{"compound": "Fe5Co3Ni2", "space_group": "#65", "system": "+2% (001) biaxial strain, out-of-plane dimension fixed", "method": "SevenNet-l3i5 (machine-learned potential)", "strain energy per atom [meV per atom]": 14.04, "mean biaxial stress (tension positive) [GPa]": 9.792}